Computed values

rev-vdW-DF2 run on CH2C(O)CC(CH)O adsorbed on Ir(211) precovered with 3.7 O per nm², 1.09 nm² cell finished: net atoms-in-molecules (AIM) charge of the adsorbate = -0.92 e, adsorption-induced work function change = -0.51 eV, maximum harmonic vibrational wavenumber of the adsorbate = 3075 cm-1
r²SCAN on r²SCAN+rVV10 geometries run on hydroxylated β-Ga₂O₃(010) surface with 5.8 terminal and 5.8 bridging OH groups per nm², O atom (in C9H21O3Ti; bonded to C and Ti; accepting an H bond from O; one of 3 alike) of the adsorbed product of the step O-H* + Ti(OiPr)4 → O-Ti(OiPr)3* + iPrOH, surface coverage 0.73 nm⁻² (remark: the product may have lower forms) finished: ground-state q_Bader(O) = -1.19 e, Bader charge of O with the core hole (hole charge included) = -0.73 e, Bader electrons gained by the adsorbate upon core-hole creation (overestimates the charge transfer) = 0.22, peak-to-peak variation of the initial-state oxygen 1s shift among like atoms = 0.31 eV
rev-vdW-DF2 run on atomic O on the Mo/Si-terminated tetragonal MoSi2(110) surface, O coverage 1.9 atoms/nm², lowest-energy site finished: largest atomic displacement in the host lattice = 0.08 angstrom, deformation energy E_def of the host lattice = 0.12 eV
r²SCAN on HSE06 geometries run on diamond (carbon), As_C–Cᵢ, charge 0, spin 1/2, about Cs symmetry, nucleus: As with 5 C at 1.79 to 2.01 Å, part of the defect, 2.41 Å from the atom with the most spin (remark: its atoms moved far from the named sites; the isotropic part lacks core polarization; in a test radical the isotropic part was over 25% off the all-electron value) finished: ⁷⁵As isotropic hyperfine coupling constant a_iso = 3.59 MHz, b(⁷⁵As) (anisotropic hf term, A∥ = a + 2b) = 1.02 MHz
PBEsol ΔSCF on r²SCAN+rVV10 geometries run on bare Rh(111), Cl atom (bonded to Ta, and to Rh of the surface; one of 2 alike) of intact adsorbed TaCl5, coverage 1.01 per nm² (remark: not checked against measurements) finished: ΔEB(Cl 2p3/2) + Φ(adsorbate-free surface), relative to the average over 5 Cl bonded to Ta in gaseous TaCl₅ = -1.85 eV
ωB97X-D3(BJ) run on gas-phase reaction Ti(OH)₂F₂ + H₂O → Ti(OH)₃F + HF finished: length of the newly formed Ti–O bond in the first product = 1.79 angstrom, Mayer bond index for the Ti-O bond formed in the first product = 1.07, charge on Ti in the first product from Hirshfeld population analysis = 0.73 e, length of the newly formed H–F bond in the second product = 0.93 angstrom, Mayer bond order of the second product's new hydrogen–fluorine bond = 0.97
r2SCAN run on wurtzite gallium nitride, P_N–Beᵢ, charge +2, Cs symmetry, local vibrational mode: the highest of 6 finished: harmonic vibrational frequency = 792 cm-1
r²SCAN+rVV10 run on β-Si3N4(0001) with 6.0 NH2 and 6.0 NH per nm², band of the antisymmetric N-H stretch of NH2 bonded to Hf (2 modes per cell) at the reacting site after the step N-Hf(NH2)(NMe2)2* + NH3 → N-Hf(NH2)2(NMe2)* + HNMe2 (earlier: Hf(NMe2)4 binds at N-H and loses NMe2 as HNMe2, then NH3 replaces the grafted group's NMe2 with NH2, releasing HNMe2), 1.5 nm² cell (remark: not checked against measurements; the product may have lower forms) finished: IR intensity per cell with the field normal to the surface = 0.5 km/mol